Q: What does r²SCAN give for Gd2AgAl3 (Pmm2)?
A: The incompressibility is 75 GPa.